Calculated properties

hydroxylated wurtzite ZnO(0001), with 5.6 bridging OH per nm², surface O atom (bonded to 3 Zn, and to Zn of the adsorbate; level with the adsorbate-free surface's top heavy atom) beside the adsorbed product of the step O-H* + ZnMe2 → O-ZnMe* + CH4, coverage 0.92 per nm² by PBEsol ΔSCF on r2SCAN+rVV10 geometries (remark: its lab check passed, but had no case like this; the slab has an unscreened polarization field; the slab's own field lowers the top's lines by roughly 0.2 eV against the substrate's; the product may have lower forms) → E_B(O 1s) (adsorbate-free surface E_vac = 0, calibrated to one experimental line) 532.99 eV, O 1s CLS relative to the substrate component -0.54 eV
•Si≡SiO2 dangling-bond center close to the interface between SiO₂ and (110)-oriented Si₀.₇₅Ge₀.₂₅ biaxially strained to Si, 1.4 Å into the amorphous SiO2 from interface 1, total charge 0, reaction: Si• + H2S → Si-SH + H by HSE06 (remark: one path at one site in one model; the bonds that change differ from those named; the released atom ends up bonded, not free; an end point may not be fully relaxed; the path dips below its start; not checked against measurements) → energy difference between final and initial states, E_f − E_i -1.30 eV
bulk AlAs (F-43m) in which 3.12% of the aluminum sites are occupied by beryllium (impurity density 6.8×10²⁰ cm⁻³), neutral dopants in a periodic supercell, undoped r2SCAN lattice parameters, without SOC by HSE06 on r2SCAN geometries (remark: this method missed its lab check) → Drude effective mass for an equal density of holes in the rigid bands of the undoped host 0.531 m_e, ħω_p (unscreened, undoped host in the RBA, equal hole density) 1.33 eV
CH₂CCHNH* → CH₂CCHN* + H* on Al/Cu-terminated θ-CuAl₂(101) by RPBE//rev-vdW-DF2 (remark: not checked against measurements; the surface itself rearranges) → surface reaction energy ΔE, each adsorbate in its own cell 0.63 eV
elementary step SiH₄* → SiH₃* + H* on the Co/Si-terminated CoSi(100) surface precovered by 2.6 acac nm⁻², 1.56 nm² cell, acac: acetylacetonate by harmonic transition-state theory on rev-vdW-DF2 (remark: this method missed its lab check on clean surfaces' barriers; the barrier may be too high, as the path starts above the reactants' lowest state) → 200 °C forward rate constant, log10(k/s⁻¹) 9.0, 300 °C forward rate constant, log10(k/s⁻¹) 9.7, 400 °C forward rate constant, log10(k/s⁻¹) 10.3, log10 of the reverse rate coefficient in s⁻¹ per surface site at 300 °C, for unit coverages of the reacting species 12.5
AlSb, Fe interstitial, q = +1, 3 unpaired spins, without phonon-carrier scattering by r2SCAN + T-matrix and Boltzmann transport (remark: this method missed its lab check on dopants that give free carriers; the defect's scattering is probably a little low; leaves out scattering by the defect's spin or reorientation) → critical defect concentration for a 10% drop in κ_L at 300 K 7.1e+18 cm^-3, critical defect concentration for a 50% drop in κ_L at 300 K 1e+20 cm^-3
Co substituting for Ni at the (011) twin boundary in MnP-type NiSi, 1.51 solute atoms per nm² by PBEsol (remark: not checked against measurements; the solute's site lies off the boundary plane) → segregation energy from the same sort of site in bulk NiSi (negative if bound) at the most stable site -0.02 eV
clean GaN(10-10), ordered monolayer of the phosphonic acid C12H27O3P (R-PO(OH)2 → RPO3H* + H*, R = dodecyl, H* on a surface anion), 3.04 molecules per square nanometre, with 1 in the computational cell by BEEF-vdW on rev-vdW-DF2 geometries (remark: this kind of calculation missed its lab check; such changes were mostly too negative; protons moved, so the layer isn't quite the equation's product) → Φ_coated − Φ_uncoated (step in E_vac at zero band bending) 0.65 eV
the aqueous cleavage of the Si-O bond of SiH2(GeH3)-OH (a cluster model of SiGe) by F⁻, 3 further explicit waters, etchant at 1 mol/L, associative path by ωB97M-V/SMD//B3LYP-D4 (remark: this method missed its lab check) → G(reactant complex) − G(separated reactants) at 25 °C 21.2 kJ mol⁻¹, free energy ΔG of the reaction intermediate referenced to infinitely separated reactants (adduct, 25 °C) 30.2 kJ mol⁻¹
(110)-oriented silicon with hydrogen surface termination outside the reaction site, band of the Ge-Si stretch of SiH2 bonded to Cl and Ge (one mode per cell) at the reacting site after the step SiH2Cl2(g) → SiH2Cl* + Cl* (at two bonded surface atoms (bare Si and bare Ge)), 1.3 nm² per periodic cell by r2SCAN+rVV10 (remark: not checked against measurements; the product may have lower forms; less sure, as it couples to atoms that were held) → I_IR per cell (E ⊥ surface) 0.0 km/mol
reaction Ru(chd)(CO)3* + O* → Ru(chd)(CO)2* + CO2* on Ru(10-15), chd: 1,3-cyclohexadiene by rev-vdW-DF2 (remark: this method missed its lab check; the barrier may be far too high, as the path may not begin at the reactant's lowest pose; only an estimate, as no saddle converged) → reaction barrier referenced to the separately adsorbed reactants 1.37 eV
thermal atomic layer deposition of Mo₅Si₃ from MoBr₄, followed by SiCl₄ and then H₂, on the Si-terminated Mo₅Si₃(110) surface, doses: 10 Pa for 2 s then 100 Pa for 10 s then 100 Pa for 10 s, with 5 s purges by a mean-field microkinetic model on rev-vdW-DF2 (worse than guessing on published processes) (remark: this model missed its lab check; growth from the precursor alone may be false; some by-products' volatility is assumed; no growth of Mo5Si3; that may be false, as this functional puts deposition too far uphill; the outcome rests on a by-product's vapour pressure, which is very unsure) → net number of Mo atoms deposited per unit area per cycle at 400 °C 0.13 atoms/nm², net number of Si atoms deposited per unit area per cycle at 400 °C 0.050 atoms/nm²
an N vacancy near the interface of SiO2 on Si3N4 (model 2), 0.4 Å into the amorphous SiO2 from interface 2, at a site bonded to 3 Si by HISS (remark: one site in one model; includes a wider rearrangement of the stack; the defect moves or rebonds away from this site; the same calculation in HSE06 missed its lab check) → effective correlation energy U (negative for negative-U behavior), charge state 0 -0.80 eV
bare Cu(111), one impact of a neutral 5 eV O atom, incident along the normal, on a line that passes 0.71 Å from Cu at the top and 1.90 Å from Cu at the top, slab at 0 K, depths below the host's highest atom, negative above it by r2SCAN molecular dynamics (remark: the total energy wasn't well conserved; one trajectory, not a mean) → projectile kinetic energy at 1.2 fs 4.83 eV, projectile kinetic energy at 9 fs 6.28 eV, projectile kinetic energy at 15.8 fs 7.88 eV, projectile kinetic energy at 22.2 fs 2.77 eV, projectile kinetic energy at 24.7 fs 4.21 eV, projectile kinetic energy at 32.5 fs 5.53 eV
free-standing Hf₀.₅Zr₀.₅O₂ slab (parent phase: polar orthorhombic Pca21, orientation: (101), cation layers: 8), polarization along c, alternating Hf/Zr cation planes, 37 Å² surface cell with 3 O added per face in a peroxo configuration by r2SCAN+rVV10 (remark: not checked against measurements) → average cation Bader charge in cation layer 7 (counted from the positive polar surface) 2.65 e, average cation Bader charge in cation layer 8 (counted from the positive polar surface) 2.63 e
amorphous In-Ga-Zn-O (In:Ga:Zn = 5:1:6), O atom (bonded to 2 In and 2 Zn; 2.98 Å from the defect) at an O vacancy holding two H (charge +2; as one H on metal and a hydroxyl; the missing O was bonded to 4 Zn; nearest metals Zn at 1.9 Å, Zn at 1.9 Å, Zn at 2.0 Å, Zn at 2.0 Å and Ga at 3.6 Å) by r2SCAN (remark: such values missed their lab check; a learned potential made the glass) → oxygen-17 quadrupolar coupling C_Q -1.81 MHz, EFG asymmetry parameter η 0.25
gas-phase silylation reaction NbBr₅ + SiH₂Cl₂ → Nb(SiHCl₂)Br₄ + HBr by ωB97X-D3(BJ) (remark: an atom bridges the metal and another atom in the product) → Nb-Si bond length in the first product (bond formed by the reaction) 2.55 Å, Mayer bond order of the new Nb-Si bond in the first product 0.91, Hirshfeld stockholder charge on the first product's niobium atom 0.50 e
the gas-phase protolysis Al(CH3CH(CH3)O)(CH3)2 + HI → Al(CH3CH(CH3)O)(CH3)I + CH4 by CCSD(T)//ωB97X-D3(BJ) → ΔH_r(T = 298 K) -159.5 kJ mol⁻¹
zircon-type ZrSiO₄, P–N defect pair (P_{Si}–N_{O}), ground-state configuration in each charge state by HSE06 (remark: not checked against measurements) → transition level ε(0/+1) measured from the VBM 1.69 eV, pressure derivative of the (+1/0) level position above the valence-band maximum -6 meV/GPa, d[E_C − ε(+1/0)]/dP 33 meV/GPa
single Zr atom on free-standing monolayer 1H-MoSe₂ with one Se of the top layer substituted by O, relaxed adsorption configuration, approached from below by r2SCAN+rVV10 → atoms-in-molecules (AIM) charge on Zr 1.17 e, Hirshfeld magnetic moment of Zr 1.84 μB, net spin moment 4 μB, minimum Zr–Se distance 2.56 Å, minimum Zr–Mo distance 3.28 Å
diffusion of the Co vacancy along the coincidence interface of B20 CoSi(001) with Ru(0001), 5:15 coincidence cell, rotation angle 11.6°, Ru strained by 2.5% and -1.4% by RPBE (remark: the same calculation in r2SCAN missed its lab check; an idealized interface; not relaxed in its magnetic state; the saddle's electronic state is unsure; the interface was relaxed in a higher electronic state) → minimum migration barrier over directions, relative to the bulk value -0.75 eV, migration barrier in the easiest direction minus the bulk's, plus the segregation energy -1.38 eV
a single Mg adatom on θ-TaN(0001), with a full layer of NH in the places of the next N, unreacted with the surface by RPBE (remark: the same calculation in r2SCAN+rVV10 missed its lab check; an idealized termination) → E_b = E_slab + E_atom − E_slab+atom 1.05 eV
amorphous In-Ga-Zn-O (In:Ga:Zn = 1:1:2), O atom (bonded to 1 Ga and 3 Zn at 1.91 to 2.07 Å), pristine structure from quench run 8 by r2SCAN with semicore states (remark: such values missed their lab check; a learned potential made the glass; the sign means little, as η is near 1) → oxygen-17 quadrupolar coupling C_Q -3.23 MHz
reaction Ir(acac)(CO)₂* → Ir(acac)(CO)* + CO* on Ir(100), acac: acetylacetonate by harmonic transition-state theory on rev-vdW-DF2 (remark: this method missed its lab check on barriers; the barrier may be too low, as DFT didn't follow the whole path; it probably has a faster way to split) → 200 °C forward rate constant, log10(k/s⁻¹) 12.7, 300 °C forward rate constant, log10(k/s⁻¹) 12.9, 400 °C forward rate constant, log10(k/s⁻¹) 13.1, log10 of the reverse rate coefficient in s⁻¹ per surface site at 300 °C, for unit coverages of the reacting species 6.4, log10 of the reactive uptake coefficient per gas-surface collision at T = 300 °C 0.0